First-principles data

HISS gives the C interstitial near the SiO2/4H-SiC(11-20) interface (within the a-SiO2 film, 2.2 Å away from interface no. 1, (1 O, 1 Si)-coordinated at net charge +2, (1 O, 2 Si)-coordinated at net charge -2) (remark: one site in one model; one charge is only metastable; includes a wider rearrangement of the stack; the same calculation in HSE06 missed its lab check) a Fermi level above the 4H-SiC VBM at which charge states 0 and -1 have equal formation energy of 3.90 eV.